r2SCAN meta-GGA run on Er₂Ni₂Pb (space group #65) finished: interband part of Im ε(ω) at a photon energy of 0.5 eV = 55, interband part of Im ε(ω) at a photon energy of 0.75 eV = 42, interband part of Im ε(ω) at a photon energy of 1 eV = 22, interband part of Im ε(ω) at a photon energy of 1.25 eV = 21, interband part of Im ε(ω) at a photon energy of 1.5 eV = 21, interband part of Im ε(ω) at a photon energy of 2 eV = 15